First-principles data

(101)-oriented ScY surface (No. 51), half a plane of Sc termination above Sc and, on the other side, half a plane of Sc termination above Y; DFT-r2SCAN; averaged surface energy E_surf: 1.22 J/m²; average isotropic surface stress (positive = tensile): 0.5 N/m
(001)-oriented S9Sb8Se3 surface (No. 2), Se termination above S, 2 Sb, 2 S and 2 S and, on the other side, Se termination above S, 2 Sb, 2 S and Se; r2SCAN+rVV10; averaged surface energy E_surf: 0.23 J/m²; average isotropic surface stress (positive = tensile): 0.2 N/m
(110)-oriented antiperovskite Mn3NPd surface (No. 221), MnPdN termination above 2 Mn and, on the other side, 2 Mn termination above MnPdN; DFT-r2SCAN; averaged surface energy E_surf: 1.71 J/m²; average isotropic surface stress (positive = tensile): 1.3 N/m
HfZr3O (Pm-3m), (111) surface, ending in O over HfZr3 and, on the other side, ending in HfZr3 over O; DFT-r2SCAN; averaged surface energy E_surf: 1.87 J/m²; average isotropic surface stress (positive = tensile): 0.9 N/m
(001)-oriented AlCu4Ga3Se8 surface (No. 1), Cu termination above Se, Cu, Se and Al and, on the other side, Se termination above Ga, Se, Ga, Se, Cu, Se, Cu, Se and Ga; DFT-r2SCAN; averaged surface energy E_surf: 0.46 J/m²; average isotropic surface stress (positive = tensile): 0.1 N/m
(110)-oriented Al2CuO4 surface (No. 227), CuAlO2 termination above O and, on the other side, O termination above Al; DFT-r2SCAN; averaged surface energy E_surf: 1.82 J/m²; average isotropic surface stress (positive = tensile): 0.5 N/m
(001)-oriented Ca3MgSr4 surface (No. 123), Sr termination above Ca, Sr, Ca, Sr and Mg and, on the other side, Ca termination above Sr and Mg; DFT-r2SCAN; averaged surface energy E_surf: 0.43 J/m²; average isotropic surface stress (positive = tensile): 0.3 N/m
(001)-oriented BeCu2GeTe4 surface (No. 82), half a plane of Te termination above CuGe and, on the other side, half a plane of Te termination above CuBe; r2SCAN+rVV10; averaged surface energy E_surf: 0.85 J/m²; average isotropic surface stress (positive = tensile): 0.4 N/m
La6Ir2O (P21/c), (10-1) surface, ending in O over Ir and, on the other side, ending in Ir over La; DFT-r2SCAN; averaged surface energy E_surf: 0.87 J/m²; average isotropic surface stress (positive = tensile): -0.4 N/m
(010)-oriented Si4Y3 surface (No. 63), 2 Si termination above Y and, on the other side, Y termination above 2 Si; DFT-r2SCAN; averaged surface energy E_surf: 1.05 J/m²; average isotropic surface stress (positive = tensile): 0.7 N/m
(33-1)-oriented Hf2S3 surface (No. 9), Hf0.5S (out of Hf2S3) termination above Hf1.75S2.5 (out of Hf2S3) and Hf2S3 and, on the other side, Hf0.25S0.5 (out of Hf2S3) termination above Hf1.5S2 (out of Hf2S3) and Hf2S3; DFT-r2SCAN; averaged surface energy E_surf: 1.08 J/m²; average isotropic surface stress (positive = tensile): 0.3 N/m
(001)-oriented BLiO8S2 surface (No. 7), half a plane of O termination above half a plane of O and S and, on the other side, half a plane of O termination above O, half a plane of O and S; DFT-r2SCAN; averaged surface energy E_surf: 0.46 J/m²; position of filled surface states above the valence band edge: 2.07 eV; unoccupied surface-state position below the conduction band edge: 0.40 eV; average isotropic surface stress (positive = tensile): -0.4 N/m
(110)-oriented CuInS4Ti surface (No. 74), half a plane of Cu termination above InTiS4; DFT-r2SCAN; averaged surface energy E_surf: 0.43 J/m²; average isotropic surface stress (positive = tensile): 0.7 N/m
(100)-oriented AgCaPd4 surface (No. 216), 2 Pd termination above Ca and, on the other side, Ag termination above 2 Pd; DFT-r2SCAN; averaged surface energy E_surf: 1.36 J/m²; average isotropic surface stress (positive = tensile): 1.1 N/m
CdZn2Se3 (Cc), (101) surface, ending in Se over CdZn2Se; r2SCAN+rVV10; averaged surface energy E_surf: 0.52 J/m²; average isotropic surface stress (positive = tensile): 0.3 N/m
CaLaIr2Ga (Imm2), (001) surface, ending in Ca over Ir2Ga and, on the other side, ending in La over Ir2Ga; DFT-r2SCAN; averaged surface energy E_surf: 0.88 J/m²; average isotropic surface stress (positive = tensile): 1.9 N/m